Calculated properties

With r2SCAN molecular dynamics, we obtain for the recoil ejection of O from the surface of unterminated wurtzite-phase ZnO(10-10) (kick along the outward normal to the O atom, which has 4 O-Zn bonds to the surface and lies 0.99 Å below the highest atom, 1.34 nm² cell at 0 K) (remark: not checked against measurements; from the kinematics of one elastic head-on hit from behind, so not a sputtering threshold) an E_min for He ions to deliver the threshold recoil of 12.2 eV, an E_min for Ne ions to deliver the threshold recoil of 7.91 eV, an E_min for Ar ions to deliver the threshold recoil of 9.56 eV, an E_min for Kr ions to deliver the threshold recoil of 14.5 eV, an E_min for Xe ions to deliver the threshold recoil of 20.2 eV and an electron beam energy at the knock-on threshold of 54.1 keV.

With r2SCAN molecular dynamics, we obtain for the recoil ejection of Cl from the surface of (100) surface of molybdenum, initially bare, with 2.5 chlorine atoms added per square nanometer (kick along the outward normal to the Cl atom, which has 2 Cl-Mo bonds to the surface and is outermost, 0.79 nm² cell at 0 K) (remark: this method missed its lab check on differences between elements' cohesive energies; the fragment may still share charge with the slab where its flight was stopped; from the kinematics of one elastic head-on hit from behind, so not a sputtering threshold) an E_min for He ions to deliver the threshold recoil of 13.2 eV, an E_min for Ne ions to deliver the threshold recoil of 5.22 eV, an E_min for Ar ions to deliver the threshold recoil of 4.84 eV, an E_min for Kr ions to deliver the threshold recoil of 5.77 eV, an E_min for Xe ions to deliver the threshold recoil of 7.20 eV and an electron beam energy at the knock-on threshold of 72.7 keV.

With r2SCAN molecular dynamics, we obtain for the recoil ejection of Cl from the surface of AlN(0001), with NH2 on three in four of the top Al atoms and NH3 on the rest, then modified (NH2 replaced by Cl: 1.0 per nm²) (kick along the outward normal to the Cl atom, which has 1 Cl-Al bond to the surface and lies 0.22 Å below the highest atom, 1.00 nm² cell at 0 K) (remark: not checked against measurements; it probably comes clear as an ion, and the cost of making it neutral is counted; from the kinematics of one elastic head-on hit from behind, so not a sputtering threshold) an E_min for He ions to deliver the threshold recoil of 18.5 eV, an E_min for Ne ions to deliver the threshold recoil of 7.28 eV, an E_min for Ar ions to deliver the threshold recoil of 6.76 eV, an E_min for Kr ions to deliver the threshold recoil of 8.06 eV, an E_min for Xe ions to deliver the threshold recoil of 10.1 eV and an electron beam energy at the knock-on threshold of 99.1 keV.

With r2SCAN molecular dynamics, we obtain for the recoil ejection of Br from the surface of initially bare Cu(110), then modified (added Br: 2.8 per nm²) (kick along the outward normal to the Br atom, which has 2 Br-Cu bonds to the surface and is outermost, 0.72 nm² cell at 0 K) (remark: this method missed its lab check on differences between elements' cohesive energies; from the kinematics of one elastic head-on hit from behind, so not a sputtering threshold) an E_min for He ions to deliver the threshold recoil of 20.8 eV, an E_min for Ne ions to deliver the threshold recoil of 5.88 eV, an E_min for Ar ions to deliver the threshold recoil of 4.26 eV, an E_min for Kr ions to deliver the threshold recoil of 3.79 eV, an E_min for Xe ions to deliver the threshold recoil of 4.02 eV and an electron beam energy at the knock-on threshold of 123 keV.

With r2SCAN molecular dynamics, we obtain for the recoil ejection of Cl from the surface of Si0.5Ge0.5(100)-(2×1), with one H on each dimer atom, then modified (H replaced by Cl: 1.6 per nm²) (kick along the outward normal to the Cl atom, which has 1 Cl-Si bond to the surface and is outermost, 1.22 nm² cell at 0 K) (remark: not checked against measurements; from the kinematics of one elastic head-on hit from behind, so not a sputtering threshold) an E_min for He ions to deliver the threshold recoil of 13.4 eV, an E_min for Ne ions to deliver the threshold recoil of 5.28 eV, an E_min for Ar ions to deliver the threshold recoil of 4.90 eV, an E_min for Kr ions to deliver the threshold recoil of 5.85 eV, an E_min for Xe ions to deliver the threshold recoil of 7.30 eV and an electron beam energy at the knock-on threshold of 73.6 keV.

With r2SCAN molecular dynamics, we obtain for the recoil ejection of Cl from the surface of rearranged form of bare monoclinic HfO2(001), then modified (added HCl: 0.9 per nm²) (kick along the outward normal to the Cl atom, which has 2 Cl-Hf bonds to the surface and lies 0.86 Å below the highest atom, 1.06 nm² cell at 0 K) (remark: not checked against measurements; the fragment may still share charge with the slab where its flight was stopped; from the kinematics of one elastic head-on hit from behind, so not a sputtering threshold) an E_min for He ions to deliver the threshold recoil of 18.8 eV, an E_min for Ne ions to deliver the threshold recoil of 7.43 eV, an E_min for Ar ions to deliver the threshold recoil of 6.89 eV, an E_min for Kr ions to deliver the threshold recoil of 8.22 eV, an E_min for Xe ions to deliver the threshold recoil of 10.3 eV and an electron beam energy at the knock-on threshold of 101 keV.

With r2SCAN molecular dynamics, we obtain for the recoil ejection of F from the surface of initially bare cubic TaN(100), then modified (N replaced by 3 F: 1.3 per nm²) (kick along the outward normal to the F atom, which has 1 F-Ta bond to the surface and is outermost, 0.77 nm² cell at 0 K) (remark: not checked against measurements; the fragment may still share charge with the slab where its flight was stopped; from the kinematics of one elastic head-on hit from behind, so not a sputtering threshold) an E_min for He ions to deliver the threshold recoil of 10.6 eV, an E_min for Ne ions to deliver the threshold recoil of 6.11 eV, an E_min for Ar ions to deliver the threshold recoil of 6.98 eV, an E_min for Kr ions to deliver the threshold recoil of 10.1 eV, an E_min for Xe ions to deliver the threshold recoil of 13.8 eV and an electron beam energy at the knock-on threshold of 50.3 keV.

Calculations on the recoil ejection of H from the surface of monolayer MoS2 with 1.4 H per nm² added (kick along the outward normal to the H atom, which has 1 H-S bond to the surface and is outermost, 1.40 nm² cell at 0 K) with r2SCAN molecular dynamics (remark: not checked against measurements; from the kinematics of one elastic head-on hit from behind, so not a sputtering threshold) yield an E_min for He ions to deliver the threshold recoil of 1.85 eV, an E_min for Ne ions to deliver the threshold recoil of 6.56 eV, an E_min for Ar ions to deliver the threshold recoil of 12.4 eV, an E_min for Kr ions to deliver the threshold recoil of 25.3 eV, an E_min for Xe ions to deliver the threshold recoil of 39.3 eV and an electron beam energy at the knock-on threshold of 0.546 keV.

Calculations on the recoil ejection of H from the surface of clean Si(100)-p(2×2) (buckled dimers) + 5.1 HBr/nm² (kick along the outward normal to the H atom, which has 1 H-Si bond to the surface and lies 1.07 Å below the highest atom, 1.18 nm² cell at 0 K) with r2SCAN molecular dynamics (remark: this method missed its lab check on differences between elements' cohesive energies; from the kinematics of one elastic head-on hit from behind, so not a sputtering threshold) yield an E_min for He ions to deliver the threshold recoil of 5.96 eV, an E_min for Ne ions to deliver the threshold recoil of 21.1 eV, an E_min for Ar ions to deliver the threshold recoil of 39.9 eV, an E_min for Kr ions to deliver the threshold recoil of 81.5 eV, an E_min for Xe ions to deliver the threshold recoil of 127 eV and an electron beam energy at the knock-on threshold of 1.76 keV.